Formula, Symmetry, System, Functional, Remark, Highest optical phonon frequency at Γ [cm⁻¹]
NaBO2, "Cmc21, No. 36", "+3% [010] uniaxial strain, lateral dimensions fixed", HSE06, without LO-TO splitting, 1467
Al2In5P4As3, "R3m, No. 160", "(0001) in-plane biaxial strain of +2.4%, no out-of-plane cell relaxation", PET-OMAD-S+D3(BJ) (machine-learned potential), without LO-TO splitting, 425
RuMoNb2, "Fm-3m, No. 225", -, r2SCAN, without LO-TO splitting, 232
SrAg2Sn3, P6/mmm, -, r2SCAN, without LO-TO splitting, 159